First-principles data

crystal, symmetry, system, functional, result
Sr2RuIrIn4, Amm2, 193Ir Mössbauer spectroscopy, DFT-r2SCAN, quadrupole splitting (Ir) 1.70 mm/s; field gradient Vzz (Ir) 10.4 ×10²¹ V/m²; field gradient's asymmetry (Ir) 0.62
La4IrAsTe2, P2/m, 193Ir Mössbauer spectroscopy, r2SCAN+rVV10, quadrupole splitting (Ir) 6.87 mm/s; field gradient Vzz (Ir) 43.7 ×10²¹ V/m²; field gradient's asymmetry (Ir) 0.34
Co3IrPt4, Pmma, 193Ir Mössbauer spectroscopy, DFT-r2SCAN, quadrupole splitting (Ir) -0.87 mm/s; field gradient Vzz (Ir) -5.60 ×10²¹ V/m²; field gradient's asymmetry (Ir) 0.22
Ni5AuAl6, Cmmm, 197Au Mössbauer spectroscopy, DFT-r2SCAN, quadrupole splitting (Au) -0.24 mm/s; field gradient Vzz (Au) -2.19 ×10²¹ V/m²; field gradient's asymmetry (Au) 0.50